Calculated properties

Compound & Space group & Case & Functional & Result \\
\hline
Sc6Ag5Bi & C2/m & Lu substituting for Sc (next to 6 Ag, 2 Bi and 6 Sc), 1 in 12 & DFT-PBEsol & substitution energy 0.05 eV \\
TiZn3 & - & film, in (0001) orientation,, thickness of about 8 Å, with substitution of the outermost Zn by Ag & DFT-r2SCAN & density of states within about 0.2 eV of the Fermi level 0.719 states/eV per atom \\
CuNbO3(010) surface & P-1, #2 & 9.0 Å thin film & DFT-PBEsol & ionization energy 5.46 eV \\
Ta2SnTe6 & C2/m & - & r2SCAN+rVV10 & mean distance from Ta to its 6 nearest neighbours 2.807 Å \\
Ti4C2SnPb & P2/m & - & HSE12s & bulk modulus 141 GPa \\
SrCoTeO5 & C2/c, #15 & - & DFT-HSE06 & largest spin moment on one atom 2.600 μB \\
monoclinic barium bismuthate & C2/m, #12 & Ag_Bi (site 1 of 2), 1 in every 6 substituted & DFT-r2SCAN & density of states within about 0.4 eV of the Fermi level 0.102 states/eV per atom \\
Sc4RhAu2Ag(10-10) surface & R-3m, #166 & 6.8 Å thin film & DFT-r2SCAN & surface energy 1.39 J/m2 \\